First-principles data

compound  symmetry  case  method  remark  isotropic ¹¹⁵In hyperfine coupling a [MHz]  axial ¹¹⁵In hyperfine coupling b (A∥ = a + 2b) [MHz]
bixbyite In$_2$O$_3$  Ia$\bar{3}$  Fe dopant on an In site (FeIn), charge +1, spin 2, on the In site with 6 O at a mean 2.19 Å, about C2 symmetry, nucleus: In with 6 O at 2.17 to 2.21 Å, 3.36 Å from the atom with the most spin, mean of 2 alike  DD-PBE0 on HSE06 geometries  the isotropic part lacks core polarization  3.35  0.58